Calculated properties

* CsCl-type LiHg (space group Pm-3m), Pb substituting for Hg, 1 in 16: MACE-MPA-0 (machine-learned potential) energy of substitution 0.24 eV
* Bi4I3Br (space group #8), Si(Bi) defect (site 3 of 4), 1/12 substitution: BLYP+D3 (remark: doubtful: it includes the strain energy of another functional's geometry) energy of substitution 1.41 eV
* Ti4N4SO (space group #8), Si(N) defect (site 1 of 2), 1/12 substitution: r²SCAN (remark: doubtful: it includes the strain energy of another functional's geometry) energy of substitution 2.29 eV
* NbSiC2 (space group #186), Al(Si) defect, 1/8 substitution: RPBE (remark: doubtful: it includes the strain energy of another functional's geometry) energy of substitution -0.28 eV